bare W(110), surface W atom (bonded to 10 W, and to O of the adsorbate; level with the adsorbate-free surface's top heavy atom; one of 2 alike) beside reacted N2O (split into N2 (on W) and O (on W)), coverage 0.88 per nm² by PBEsol ΔSCF on r²SCAN+rVV10 geometries (remark: its lab check passed, but had no case like this; other products may be lower) → W 4f7/2 core-electron binding energy (CEBE) from EF on a scale anchored to one measured line 31.30 eV, XPS chemical shift of W 4f7/2 from the substrate component -0.09 eV